formula & case & functional & remark & ¹⁷O C_Q [MHz] \\
\hline
amorphous 1:4:1 indium-gallium-zinc oxide & O atom (bonded to 3 Ga at 1.85 to 1.89 Å), pristine, quenched model 1 & LAK on r2SCAN geometries & such values missed their lab check; a learned potential made the glass & 4.65 \\
amorphous 3:1:2 indium-gallium-zinc oxide & O atom (bonded to 3 In and 1 Zn; 3.45 Å from the defect) at interstitial H (charge +1; as a hydroxyl; nearest metals In at 2.6 Å, In at 2.6 Å, In at 2.7 Å, In at 3.1 Å and In at 3.3 Å) & LAK on r2SCAN geometries & such values missed their lab check; a learned potential made the glass & 0.67 \\
amorphous InGaZnO4 of low density (5.53 g/cm³) & O atom (bonded to 2 Ga at 1.76 to 1.79 Å), defect-free, quenched sample 5 & r2SCAN with semicore states & such values missed their lab check; a learned potential made the glass & -6.66 \\
amorphous In-Ga-Zn oxide (In:Ga:Zn = 1:2:1) & O atom (bonded to 1 In, 1 Ga and 1 Zn at 1.92 to 2.05 Å), defect-free, quenched sample 3 & r2SCAN with semicore states & such values missed their lab check; a learned potential made the glass & 4.05 \\
amorphous 1:3:6 indium-gallium-zinc oxide & O atom (bonded to 1 In, 1 Ga and 2 Zn; 2.63 Å from the defect) at an O vacancy (charge +2; the missing O was bonded to 1 In, 2 Ga and 1 Zn; nearest metals Zn at 2.3 Å, In at 2.6 Å, Ga at 2.8 Å, Ga at 2.9 Å and Ga at 3.1 Å) & HSE06 on r2SCAN geometries & such values missed their lab check; a learned potential made the glass & -3.72 \\
amorphous In-Ga-Zn oxide (In:Ga:Zn = 3:1:1) & O atom (bonded to 2 In and 2 Zn; 3.47 Å from the defect) at an O vacancy holding one H (charge +1; as H on metal; the missing O was bonded to 2 In and 1 Zn; nearest metals In at 1.9 Å, In at 2.2 Å, Zn at 3.0 Å, Ga at 3.2 Å and In at 3.7 Å) & LAK on r2SCAN geometries & such values missed their lab check; a learned potential made the glass; includes a lasting rearrangement of the glass & 2.32 \\
amorphous 5:1:6 indium-gallium-zinc oxide & O atom (bonded to 3 In and 2 Zn; to 3 In and 1 Zn without the defect; 2.37 Å from the defect) at an O vacancy (charge 0; the missing O was bonded to 2 In and 2 Zn; nearest metals Zn at 2.1 Å, In at 2.3 Å, Zn at 2.3 Å, In at 2.5 Å and Zn at 2.9 Å) & HSE06 on r2SCAN geometries & such values missed their lab check; a learned potential made the glass; it may ionize in a larger cell & 2.19 \\
amorphous 2:1:1 indium-gallium-zinc oxide & O atom (bonded to 2 In, 1 Ga and 1 Zn; to 1 In, 1 Ga and 1 Zn without the defect; 3.57 Å from the defect) at an O vacancy holding one H (charge -1; as H on metal; the missing O was bonded to 2 In and 2 Zn; nearest metals Zn at 1.5 Å, Zn at 2.1 Å, In at 2.5 Å, In at 2.5 Å and In at 2.9 Å) & HSE06 on r2SCAN geometries & such values missed their lab check; a learned potential made the glass; it may ionize in a larger cell; metals trap two of the electrons, and in HSE06 such forms are almost never as stable as charge +1; includes a lasting rearrangement of the glass & -3.20 \\